Simulation summary

We ran r2SCAN-D4//ωB97X-D3(BJ) on the gas-phase dissociative ionization e⁻ + SiHMeCl2 → SiMeCl2⁺ + H + 2 e⁻ (remark: not checked against measurements) and found that its E_th (thermochemical, 0 K) is 11.07 eV. We ran RPBE//r2SCAN+rVV10 on the reaction MoO2Cl2 → MoOCl2* + O* on clean Ru(10-10) (lateral cell area: 0.92 nm²) (remark: r2SCAN+rVV10 missed its lab check on barriers; a higher saddle may lie on the way; its electronic state is in doubt; r2SCAN+rVV10's magnetism here may be an artefact) and found that its reaction barrier from the adsorbed state is 0.55 eV and its transition-state level, with the zero of energy at the separated reactants is -1.78 eV. When the reaction CO2* → CO* + O* on Rh(211) precovered with 15.0 O per nm² (1.07 nm² cell) is calculated with r2SCAN+rVV10//rev-vdW-DF2 (remark: the same calculation in rev-vdW-DF2 missed its lab check on clean surfaces' barriers; an adsorbed state may be short-lived; the barrier may be too high, as the path starts above the reactants' lowest state; the layer rearranges into a higher form than its reference, and a lower one may exist; the search may have missed a lower arrangement of the layer; the slab's lower magnetic state isn't used), the reverse activation barrier from the separately adsorbed products is 0.59 eV. When the reaction Mo(CO)3* + CO(g) → Mo(CO)4* at the added Mo atom (originally bonded to 4 Mo) on Mo(110) with one atom added on the surface (lateral cell area of 1.75 nm²) is calculated with RPBE//r2SCAN+rVV10 (remark: not checked against measurements; a state may be metastable; a structure isn't fully relaxed), the ligand uptake energy (negative = exothermic) is -1.16 eV. We ran rev-vdW-DF2//r2SCAN+rVV10 on bis(cyclopentadienyl)dimethylhafnium adsorbed on a full inhibitor layer of butanethiol (bound by BuSH + OH* → C4H9S* + H2O; 3.3 per nm²) on amorphous HfO2 with 6.7 OH per 100 Å² of surface (lateral cell area: 1.19 nm²) (remark: not checked against measurements; one patch of a glass that a learned potential made) and found that its adsorption energy for molecular (undissociated) adsorption, negative if favorable is -0.61 eV. We ran LDA on r2SCAN+rVV10 geometries on a free-standing (010) film of 6 cation layers cut from antipolar orthorhombic (Pbca) Hf0.5Zr0.5O2 (indexed on a 10.0 × 5.2 × 5.1 Å cell, Hf and Zr in alternate planes, at +3% biaxial strain, bare) (remark: not checked against measurements; it may have no barrier to the lower form; only metastable) and found that its E_surf (mean of both faces, relative to the equally strained crystal) is 1.6 J m⁻², its energy above the unstrained bulk P21/c phase is 597.6 meV per cation and its size of the vacuum-level shift from one face to the other is 0.39 eV. When near-interfacial V_O in an amorphous Al2O3/In3GaZn2O8 bilayer, both layers amorphous (1.3 Å into the a-Al2O3 from interface 1) is calculated with TASK (remark: one site in one model; one charge is only metastable; a nearby site is lower; a lower state of another sort isn't counted; a lower structure may be missing; the same calculation in HSE06 missed its lab check), the thermodynamic charge-state transition energy (+2/+1) measured from the valence band top of amorphous In3GaZn2O8 is 2.65 eV and the thermodynamic charge-state transition energy (+2/0) measured from the valence band top of amorphous In3GaZn2O8 is 2.28 eV. When a random O atom in amorphous InGaZnO_x (In/Ga/Zn molar ratio 3/1/1) (pristine) is calculated with LAK with a full core hole on r2SCAN geometries (remark: such values missed their lab check; a learned potential made the glass), the O K-edge onset (σ = 0.25 Mb, 1 eV broadening, calibrated to expt. ZnO peak, avg. of 32 sites) is 531.78 eV, the oxygen K-edge X-ray absorption threshold, lowest of 32 sites, taken where the cross section reaches 0.25 Mb with 1 eV broadening and calibration against the measured peak of ZnO is 530.61 eV, the highest site-resolved O K-edge NEXAFS onset (32 sites, threshold of 0.25 Mb, spectra broadened by 1 eV and calibrated to the experimental peak of ZnO) is 532.82 eV, the 1σ spread in the O K-edge onset energy across 32 sites is 0.48 eV, the photon energy at which the O K-edge cross-section first reaches 0.25 Mb, averaged over the 8 sites bonded to 2 In and 1 Ga (1 eV broadening, calibrated to the measured ZnO peak) is 531.92 eV and the ⟨E_onset⟩ of the O K edge (mean of 3 sites coordinated to 2 In + 1 Ga + 1 Zn, σ_abs = 0.25 Mb, broadening 1 eV, aligned to exp. ZnO peak) is 532.25 eV. We ran RPBE on rescaled rev-vdW-DF2 geometries on sulfur incorporated at one Al lattice site 1.1 Å beneath the Al3Ta(110) surface (Al-terminated) (S does not stay on-site when relaxed) (remark: the same calculation in rev-vdW-DF2 missed its lab check on pure metals) and found that its E_f(S_Al) referenced to H2S(g) − H2(g) and solid Al is 1.06 eV and its energy of the impurity at this site relative to the same kind of site 4.0 Å deep (negative means more stable here) is -0.86 eV. When free-standing puckered GeS ML with Sn at one Ge site is calculated with DFT-HSE06 (remark: such sites, shapes and spins missed their lab check), the M_tot (spin only, q = 0) is 0.0 μ_B, the nearest-neighbor distance of the Sn atom (to S) in the 0 charge state is 2.60 Å, the q_Bader(Sn), charge state 0 is 1.05 e, the M_tot (spin only, q = -1) is 1 μ_B, the nearest-neighbor distance of the Sn atom (to S) in the -1 charge state is 2.57 Å and the q_Bader(Sn), charge state -1 is 1.03 e. When H2O adsorbed on a full inhibitor layer of pivalic acid (bound by tBuCOOH + NH2* → C5H9O2* + NH3; 3.4 per nm²) on amorphous Si3N4 surface with 4.3 NH2 nm⁻² and 4.3 NH nm⁻² (10 Pa gas pressure, 1.16 nm² cell) is calculated with transition-state theory on optB88-vdW//r2SCAN+rVV10 (remark: r2SCAN+rVV10 missed its lab check on layers' densities and losses; one patch of a glass that a learned potential made; the slab has a lower form), the log10 of the equilibrium fractional coverage by the intact molecule at 250 °C, ignoring reactions is -8.6. We ran PBE0-D3(BJ) on r2SCAN+rVV10 geometries on the reaction Si-O + HCl → Si-Cl + H-O of one molecule with one Si-O bond in SiO2 (amorphous) (arithmetic mean across 3 typical bonds) (remark: the same calculation in r2SCAN+rVV10 missed its lab check on reaction energies; a learned potential made the glass; at some sites the attacked bond doesn't fully break) and found that its Δ_rE relative to the infinitely separated molecule and glass, negative if exoergic is 1.15 eV.